Calculated properties

Formula	Symmetry	Functional	Result	experiment
tetragonal LaC2	-	r²SCAN	theoretical band-gap energy 0.00 eV	band gap 0 eV (tI6 (CaC2 type), a metal, no gap)
Tm3Os	Pnma	r²SCAN	r2SCAN superconducting coherence length in the clean limit 1510 nm; clean-limit London penetration depth (r2SCAN) 113 nm; twice the first moment of the Eliashberg function α²F(ω) in r2SCAN 43 meV²; Allen-Dynes logarithmic average frequency ωln calculated with the r2SCAN functional 8.8 meV	-